DFT results

We ran HISS on orthorhombic LaYPt₂ (space group No. 38) and found that its V/N is 23.8 Å3/atom.
When rhombohedral Rb₄LiI₅ (space group No. 166) is calculated with PBEsol, the lowest Γ-point phonon frequency excluding acoustic modes (imaginary reported as negative) is -53.60 cm^-1, the relative permittivity ε_r (electronic contribution, averaged over directions) is 3.093, the orientationally averaged refractive index in the long-wavelength limit is 1.759 and the birefringence (n_e − n_o) is 0.003.
When tetragonal In₃Ga₂Al₂P₇ (space group No. 119) (fixed In₃Ga₂Al₂As₇ cell) is calculated with HSE06, the average distance from each atom to its closest neighbor is 2.519 Å and the ⟨d⟩ from the P site to its 4 NNs is 2.541 Å.
When tetragonal Mg₂ScAg₃ (space group No. 123) is calculated with GAM, the V/N is 20.1 Å3/atom.